First-principles data

At the GGA-PBEsol level, Ba4BiO6 in No. 167 shows a B0 of 77 GPa.